Computed values

crystal & case & method & remark & E_t − E_v (+2/+1), a-Al2O3 [eV] \\
\hline
an O vacancy near the interface of amorphous Al2O3 on amorphous SiO2 & 5.2 Å into the amorphous Al2O3 from interface 1, at a site bonded to 4 Al & HISS & one site in one model; a metastable level in HSE06; a nearby site is lower; a lower state of another sort isn't counted; includes a wider rearrangement of the stack; not converged with the cell's size; a lower structure may be missing; the same calculation in HSE06 missed its lab check & 5.47 \\